Simulation summary

DFT (r2SCAN) run on monoclinic BaIr2Sn2 (P2_1/c, monoclinic) finished: net magnetic moment μ = 0.00 Bohr magnetons per atom
r²SCAN+rVV10 run on orthorhombic Ce2Rb2S5 (Cmce, orthorhombic) finished: net magnetic moment μ = 0.00 Bohr magnetons per atom
r²SCAN+rVV10 run on rhombohedral Ge4MgSe5 (R3m, rhombohedral) finished: net magnetic moment μ = 0.00 Bohr magnetons per atom
r²SCAN+rVV10 run on tetragonal BaMn2Te5 (P4/nmm, tetragonal) finished: net magnetic moment μ = 0.00 Bohr magnetons per atom